Computed values

HSE06 run on HfZrO4 (space group Pc), Al–N complex (Al_Zr–N_O), ordered alloy, ground-state structure in each charge state (remark: the supercell may bias an open shell's anisotropy; not checked against measurements) finished: lowest eigenvalue of the elastic dipole tensor in charge state +1, with the Fermi level at the VBM (positive for lattice expansion) = -0.1 eV, median eigenvalue of P_ij for q = +1 and E_F = E_v (positive = lattice expansion) = 1.4 eV, maximum eigenvalue of the elastic dipole tensor P_ij for q = +1 and E_F = E_VBM (positive = expansive) = 3.9 eV
PBEsol run on wz-Al0.75Sc0.25N:Mg,Zr with 8.33% Mg and 8.33% Zr as percentages of all cation sites, fully relaxed Al28Sc12Zr4Mg4N48 supercell, one special quasi-random structure finished: static dielectric tensor component ε_11 = ε_22 at constant strain (3 ∥ c) = 10.30, ε_zz (static, z ∥ c) at constant strain = 15.39
r2SCAN+rVV10//rev-vdW-DF2 run on WF6(s), 4 formula units per primitive unit cell of the Pnma molecular crystal (remark: the same calculation in rev-vdW-DF2 missed its lab check on differences between like compounds; the volume may be wrong, to judge by measurements) finished: sublimation energy excluding zero-point and thermal contributions = 54.1 kJ/mol, molar sublimation enthalpy Δ_subH_m(298 K) = 49.0 kJ/mol
transition-state theory on rev-vdW-DF2//r2SCAN+rVV10 run on OH/NH-terminated β-Si3N4(0001) (6.0 OH/nm², 6.0 NH/nm²), etch step (*N)SiF3 + HF(g) → *NH + SiF4(g) (HF breaking the last Si-N back bond; once the site has reacted with 2 HF), A_cell = 1.50 nm² (remark: r2SCAN+rVV10 missed its lab check on barriers; a higher saddle may lie on the way; the reference surface relaxed to a lower form; the surface is metastable, as it has a lower form) finished: common logarithm of the rate in s⁻¹ per empty site for crossing the barrier from the gas at 1 Torr and 25 °C = -3.9, common logarithm of the rate in s⁻¹ per empty site for crossing the barrier from the gas at 1 Torr and 250 °C = -1.5, common logarithm of the rate in s⁻¹ per empty site for crossing the barrier from the gas at 1 Torr and 600 °C = -0.1, base-10 logarithm of the first-order rate constant in s⁻¹ for reaction of the adsorbed reactant at 25 °C = -3.6, base-10 logarithm of the first-order rate constant in s⁻¹ for reaction of the adsorbed reactant at 250 °C = 3.0, base-10 logarithm of the first-order rate constant in s⁻¹ for reaction of the adsorbed reactant at 600 °C = 6.5
PBEsol (partly with r2SCAN force constants) + T-matrix and Boltzmann transport run on wurtzite AlN, La incorporated on the Al sublattice (La_Al), isotropic average, with 1e20 neutral defects per cm³ (remark: the same calculation in r2SCAN missed its lab check; from a small supercell, whose images affect the defect strongly) finished: drop in κ_lat at T = 300 K = 68 %, defect-induced thermal resistivity at 300 K = 6.9 m K/kW
HISS run on Ge monovacancy in the vicinity of the Si0.75Ge0.25(001)/SiO2 interface with Si0.75Ge0.25 epitaxially strained to Si, at a depth of 0.5 Å in the Si0.75Ge0.25 from interface 1, with 1 Ge + 3 Si as nearest neighbors (remark: one site in one model; shallow levels aren't counted; includes a wider rearrangement of the stack) finished: charge state with the lowest formation energy at every Fermi level in the Si0.75Ge0.25 gap = 0.00 e
r2SCAN+rVV10 run on WCl6 on bare TiO2 anatase (101), undissociated, 0.86 molecules/nm² (remark: at best metastable, as a reacted form is lower in r2SCAN+rVV10) finished: q_ads (Bader, net) = 0.01 e, adsorbate-induced shift of the vacuum level = -0.47 eV
one-shot HSE06 on r2SCAN+rVV10 orbitals and geometries run on vacuum-separated ZrO2 (110) slab containing 2 cation planes and constructed from the nonpolar orthorhombic structure (space group Pbcn), clean slab with symmetry constraints, indexed to a 5.0 × 5.6 × 5.2 Å bulk cell (remark: not checked against measurements; the Pbcn crystal isn't quite a minimum; keeps its phase only while its symmetry is held) finished: surface energy per unit area (mean of both faces) = 1.31 J/m^2, E − E(bulk monoclinic P21/c) = 908.2 meV per cation
harmonic transition-state theory on optB88-vdW//rev-vdW-DF2 run on the reaction CH3OH* → CH2OH* + H* on Si-terminated NbSi2(10-12) (remark: the same calculation in rev-vdW-DF2 missed its lab check on barriers) finished: log10 k_f(200 °C) in s⁻¹ = 0.0, log10 k_f(300 °C) in s⁻¹ = 2.2, log10 k_f(400 °C) in s⁻¹ = 3.7, log10 of the site-normalized backward rate constant in s⁻¹ at unit coverages, 300 °C = -0.5, log10 of the reaction probability per gas-surface collision at 300 °C = -9.0
PW6B95-D3(BJ)//ωB97X-D3(BJ) run on gas-phase abstraction Ti(N(CH3)2)3Cp + H → Ti(CH3NCH2)(N(CH3)2)2Cp + H2 (remark: the same calculation in ωB97M-V missed its lab check on activation energies) finished: enthalpic barrier at 298 K from infinitely separated reactants along the doublet reaction path = -6.1 kJ/mol
HSE06-D3(BJ)//r2SCAN+rVV10 run on amorphous Al2O3 with 7.2 OH per 100 Å² of surface, inhibitor layer of butyl(dimethylamino)dimethylsilane (bound by SiMe2(nBu)(NMe2) + H* → SiC6H15* + C2H7N), in-plane cell area 1.11 nm² (remark: r2SCAN+rVV10 missed its lab check on layers' densities and losses; one patch of a glass that a learned potential made; the slab has a lower form) finished: saturation coverage, until sites run out or further molecules gain over 0.5 eV less than the first = 2.7 molecules per nm²
r2SCAN-D4//ωB97X-D3(BJ) run on intermediate formed when MoO2Cl2 undergoes gas-phase ligand exchange with BH3 to yield MoH(O)2Cl and BH2Cl, 2S+1 = 1, both reactant-side and product-side bonds present (remark: not checked against measurements) finished: 298 K enthalpy referenced to the isolated reactants = -51.0 kJ/mol